reaction TiF4(g) + 7/2 SiCl4(g) + 15/2 H2(g) → TiSi2(s) + SiHF3(g) + 1/2 SiF2(g) + 14 HCl(g)
functional: ωB97M-V with measured sublimation enthalpies and rev-vdW-DF2's formation energy of the solid
remark: this method missed its lab check
ΔH(298 K) of reaction: 9.45 eV

reaction WH2Cp2(g) + 4 CH3OH(g) → W(s) + 5 C2H4(g) + 4 HCHO(g)
functional: ωB97M-V with measured sublimation enthalpies
remark: this method missed its lab check
ΔH(298 K) of reaction: 3.60 eV

the reaction Ni(acac)2(g) + CH3CH2OH(g) → Ni(s) + 2 Hacac(g) + CH2CHOH(g), Hacac: acetylacetone (enol), acac: acetylacetonate
functional: CCSD(T) with measured sublimation enthalpies
ΔH(298 K) of reaction: 1.04 eV

reaction 7 Al(C2H5)3(g) + [NiCl2]2(g) → Ni2Al3(s) + 4 Al(C2H5)2Cl(g) + 13 C2H4(g) + 13/2 H2(g)
functional: ωB97M(2) with measured sublimation enthalpies and rev-vdW-DF2's formation energy of the solid
remark: the same calculation in ωB97M-V missed its lab check
ΔH(298 K) of reaction: 2.08 eV